{"formula": "Li2HF", "sg": "C2/m", "xc": "DFT-LDA", "harmonic mean of the directional hole effective masses [m_0]": 1.370, "G_H [GPa]": 50.79, "VRH Young's modulus [GPa]": 118.7, "highest Gamma-point phonon wavenumber of the calculated cell [cm-1]": 1023, "enthalpy of mixing ΔH_mix from the Fm-3m end members LiF and LiH [meV atom⁻¹]": 22.48, "Poisson's ratio (Voigt–Reuss–Hill average)": 0.168}
{"formula": "CsKAuP", "sg": "Ama2", "xc": "DFT (PBEsol)", "remark": "doubtful: two programs disagree under PBEsol", "harmonic mean of the directional hole effective masses [m_0]": 1.650}
{"formula": "BaCaZnBi2", "sg": "Cmc21", "xc": "AK13", "harmonic mean of the directional hole effective masses [m_0]": 0.332}
{"formula": "Sr2Al3GaS4Se4", "sg": "Pm", "xc": "PBEsol+D3(BJ)", "harmonic mean of the directional hole effective masses [m_0]": 0.749}